DFT results

According to r2SCAN+rVV10, EuMg3(BF4)8 [P-1, #2] (anion: F) has a hydrolysis energy (forming HF) of 0.06 eV per H₂O.